Computed values

r²SCAN+rVV10 run on acetylacetone (enol) adsorbed on bare cubic TaN(100), distorted, not dissociated, surface concentration 0.65E14 cm-2 (remark: the thin slab distorts; the surface is metastable, as it has a lower form; at best metastable, as a reacted form is lower in r2SCAN+rVV10) finished: shortest C-Ta bond length between adsorbate and surface = 2.31 Å, shortest O-Ta bond length between adsorbate and surface = 2.08 Å, largest C-O bond length change upon adsorption = 0.217 Å, largest Δd(C-C) on adsorption = 0.118 Å, largest O-H bond length change upon adsorption = -0.052 Å